Computed values

At the ωB97X-D3(BJ) level, the gas-phase reaction CH3CH2SH + Si(OH)3(Si(OH)3) → SiH(OH)3 + Si(OH)3(SCH2CH3) (second reactant: a molecular model of an oxygen vacancy, which is an Si-Si bond; surface modeled: silica) shows a reaction entropy at 298 K and 1 bar of 0.6 J/(mol K) and a zero-point contribution to the reaction enthalpy of 2.2 kJ/mol.